Calculated properties

[PBEsol on HSE06 geometries] silicon-I, substitutional Sn atom complexed with a substitutional Te atom, charge +1, spin 1/2, about C3v symmetry, nucleus: Sn with 3 Si at 2.51 to 2.52 Å and 1 Te at 2.83 Å, part of the defect, 4.35 Å from the atom with the most spin (remark: probably depends on the cell's size): ∫(ρ↑ − ρ↓) dV over the atom's Voronoi cell = 0.037 electrons
[r2SCAN on HSE06 geometries] 4H-silicon carbide (P63mc), Be incorporated on the Si sublattice complexed with Cl incorporated on the C sublattice, 4H polytype, charge 0, spin 1/2, on the hexagonal site of C and the quasi-cubic site of Si, about C1 symmetry, nucleus: C with 4 Si at 1.88 to 1.90 Å, 4.4 Å from the atom with the most spin: ∫(ρ↑ − ρ↓) dV over the atom's Voronoi cell = 0.016 electrons